Calculations on AlCuNi2 (P4/mmm) with r2SCAN+rVV10 yield a volume of 11 Å³ per atom.